r2SCAN meta-GGA run on rhombohedral N7Sc4Y3 in No. 166, R-3m atomic arrangement with 29% mixed pairs finished: E − E(R3m ordering) = -0.142 meV atom⁻¹